1. PbZrO3 (space group Pbam), Ge on Pb's site, on the 4g site with 4 O neighbours at a mean 2.50 Å: HSE minimum Ge–O interatomic distance in charge state +2 1.78 angstrom, distance of the Ge atom from the lattice site, charge +2 0.66 angstrom, minimum Ge–O interatomic distance in charge state 0 1.96 angstrom, distance of the Ge atom from the lattice site, charge 0 0.45 angstrom, minimum Ge–O interatomic distance in charge state -2 2.03 angstrom, distance of the Ge atom from the lattice site, charge -2 0.35 angstrom